According to DFT (r2SCAN), Y2ZnAl intermetallic (Fm-3m) has a N(E) within ~0.2 eV of EF of 0.549 states/eV per atom and an average band velocity magnitude at EF of 4.227 10⁵ m/s.

According to DFT (PBEsol), the (111) AuCu3-type USn3 surface (7.9 Å film) (remark: not the ground state; doubtful) has a N(E) within ~0.2 eV of EF of 1.848 states/eV per atom, a degree of spin polarisation around EF of 17.89 % and a highest spin moment of any atom of 2.295 μ_B.

According to r2SCAN+SOC, Au2Cu3Al2 intermetallic (C2/m) has a N(E) within ~0.2 eV of EF of 0.256 states/eV per atom.

According to WC, the (100) facet of Ca2Pd2Cu intermetallic (Immm) (8.5 Å film) has a N(E) within ~0.2 eV of EF of 0.324 states/eV per atom.

At the DFT (PBEsol) level, a thin film exposing the (110) face of Ir4Co5 intermetallic (about 11 Å thick ({100} on the underlying cubic axes), with Rh for the outermost Co) shows a N(E) within ~0.2 eV of EF of 1.349 states/eV per atom, a degree of spin polarisation around EF of -7.12 % and a highest spin moment of any atom of 1.306 μ_B.

According to DFT (PBEsol), the (10-10) surface of GdPdTl (P-62m) (6.7 Å film) has a N(E) within ~0.2 eV of EF of 1.487 states/eV per atom, a degree of spin polarisation around EF of -33.75 % and a highest spin moment of any atom of 6.979 μ_B.

At the DFT (PBEsol) level, the (100) facet of Y2Pd2Au intermetallic (P4/mbm) (14.8 Å film) shows a N(E) within ~0.2 eV of EF of 0.612 states/eV per atom.

According to SOGGA, the (010) facet of YPt2In intermetallic (P2_1/m) (4.4 Å film) (remark: doubtful) has a N(E) within ~0.2 eV of EF of 0.434 states/eV per atom.

At the HSE03 level, a thin film exposing the (010) face of TiRh2 intermetallic (about 12 Å thick) shows a N(E) within ~0.2 eV of EF of 0.650 states/eV per atom.

At the DFT (LDA) level, the (0001) surface of Fe3As (P63/mmc) (6.3 Å film) shows a N(E) within ~0.2 eV of EF of 1.036 states/eV per atom, a degree of spin polarisation around EF of -33.82 % and a highest spin moment of any atom of 2.784 μ_B.

At the DFT (PBEsol) level, the (10-11) facet of iron germanide (Fe3Ge2) (R-3m) (4.2 Å film) shows a N(E) within ~0.2 eV of EF of 0.803 states/eV per atom, a degree of spin polarisation around EF of -2.01 % and a highest spin moment of any atom of 2.279 μ_B.

At the vdW-DF-C09 level, the (110) facet of Mg4ZnGa intermetallic (P4/mmm) (4.6 Å film) shows a N(E) within ~0.2 eV of EF of 0.349 states/eV per atom.

According to r2SCAN+D3(BJ), the (010) surface of La8AuZn2 (C2/m) (7.8 Å film) has a N(E) within ~0.2 eV of EF of 1.237 states/eV per atom.

According to DFT (PBEsol), the (11-20) facet of NbAuAl intermetallic (P6_3/mmc) (6.6 Å film) has a N(E) within ~0.2 eV of EF of 0.623 states/eV per atom.

At the SOGGA level, Ti2Ni2Ga intermetallic (P4/mbm) shows a N(E) within ~0.2 eV of EF of 0.625 states/eV per atom.

At the hybrid DFT (HSE06) level, the (100) surface of SrMnGe (P4/nmm) (4.0 Å film) shows a N(E) within ~0.2 eV of EF of 0.314 states/eV per atom, a degree of spin polarisation around EF of 5.00 % and a highest spin moment of any atom of 4.061 μ_B.

At the DFT (LDA) level, the (110) surface of CsUAuTe3 (Cmcm) (8.4 Å film) shows a N(E) within ~0.2 eV of EF of 1.492 states/eV per atom, a degree of spin polarisation around EF of 100 % and a highest spin moment of any atom of 1.996 μ_B.

According to hybrid DFT (HSE06), Rb4PtAs2 (R-3m) has a N(E) within ~0.2 eV of EF of 0.766 states/eV per atom.

At the DFT (PBEsol) level, the (11-20) facet of hafnium vanadium carbide (HfV3C4) (R-3m) (7.5 Å film) shows a N(E) within ~0.2 eV of EF of 0.489 states/eV per atom.

According to hybrid DFT (HSE06), the (001) surface of Hf4NbN4 (I4/m) (9.1 Å film) has a N(E) within ~0.2 eV of EF of 0.279 states/eV per atom.

According to DFT (PBEsol), the (001) facet of zirconium sulfide (Zr5S2) (C2/c) (6.4 Å film) has a N(E) within ~0.2 eV of EF of 0.877 states/eV per atom.

At the hybrid DFT (HSE06) level, the (110) facet of BaPdCuGa2 intermetallic (P4/nmm) (8.7 Å film) shows a N(E) within ~0.2 eV of EF of 0.441 states/eV per atom.

According to r2SCAN+SOC, the (11-20) surface of NiAs-type TiSe (P63/mmc) (8.4 Å film) has a N(E) within ~0.2 eV of EF of 0.772 states/eV per atom.

According to HSE12, the (11-20) facet of zirconium titanium carbide (ZrTiC2) (R-3m) (9.5 Å film) has a N(E) within ~0.2 eV of EF of 0.120 states/eV per atom.